Calculated properties

monoclinic Sc3BiS6 in P21/m, absolute temperature 300 K by DFT (r2SCAN) → frequency at 50% cumulative lattice thermal conductivity for 100 nm grains 91 cm⁻¹, frequency at 90% cumulative lattice thermal conductivity for 100 nm grains 234 cm⁻¹
cubic Ca3NF3 in Pm-3m, absolute temperature 600 K by DFT (r2SCAN) → frequency at 50% cumulative lattice thermal conductivity for 100 nm grains 135 cm⁻¹, frequency at 90% cumulative lattice thermal conductivity for 100 nm grains 308 cm⁻¹
LiBaBi in P63/mmc, at 300 K by r2SCAN+rVV10 → frequency at 50% cumulative lattice thermal conductivity for 100 nm grains 49 cm⁻¹, frequency at 90% cumulative lattice thermal conductivity for 100 nm grains 73 cm⁻¹
monoclinic CoNiP4O12 in C2/c, absolute temperature 600 K by r2SCAN+U → frequency at 50% cumulative lattice thermal conductivity for 100 nm grains 87 cm⁻¹, frequency at 90% cumulative lattice thermal conductivity for 100 nm grains 518 cm⁻¹
La2NiCoO6 in R-3, at 600 K by r2SCAN+U → frequency at 50% cumulative lattice thermal conductivity for 100 nm grains 95 cm⁻¹, frequency at 90% cumulative lattice thermal conductivity for 100 nm grains 452 cm⁻¹
orthorhombic Ti2Zn2SrO7 in Imm2, absolute temperature 300 K by DFT (r2SCAN) → frequency at 50% cumulative lattice thermal conductivity for 100 nm grains 78 cm⁻¹, frequency at 90% cumulative lattice thermal conductivity for 100 nm grains 297 cm⁻¹
hexagonal Ru2SrO6 in P63/mcm, absolute temperature 600 K by DFT (r2SCAN) → frequency at 50% cumulative lattice thermal conductivity for 100 nm grains 78 cm⁻¹, frequency at 90% cumulative lattice thermal conductivity for 100 nm grains 283 cm⁻¹
CrOCl in Pmmn, at 600 K by r2SCAN+U+rVV10 → frequency at 50% cumulative lattice thermal conductivity for 100 nm grains 144 cm⁻¹, frequency at 90% cumulative lattice thermal conductivity for 100 nm grains 378 cm⁻¹
trigonal PdFe2Ba3O9 in P-3m1, absolute temperature 300 K by r2SCAN+U → frequency at 50% cumulative lattice thermal conductivity for 100 nm grains 78 cm⁻¹, frequency at 90% cumulative lattice thermal conductivity for 100 nm grains 223 cm⁻¹
rhombohedral ScSiSe3 in R-3, absolute temperature 600 K by r2SCAN+rVV10 → frequency at 50% cumulative lattice thermal conductivity for 100 nm grains 55 cm⁻¹, frequency at 90% cumulative lattice thermal conductivity for 100 nm grains 109 cm⁻¹
rhombohedral AgSr3SbO6 in R-3c, absolute temperature 600 K by DFT (r2SCAN) → frequency at 50% cumulative lattice thermal conductivity for 100 nm grains 74 cm⁻¹, frequency at 90% cumulative lattice thermal conductivity for 100 nm grains 292 cm⁻¹
tetragonal Sn2CdBeAs4 in I-42m, absolute temperature 600 K by r2SCAN+rVV10 → frequency at 50% cumulative lattice thermal conductivity for 100 nm grains 56 cm⁻¹, frequency at 90% cumulative lattice thermal conductivity for 100 nm grains 113 cm⁻¹